Calculated properties

At the r2SCAN+rVV10 level, a (1 0 0)-oriented Nb2Te3 surface (space group C2/m) (Te termination above 2 Te) shows a work function of 4.73 eV.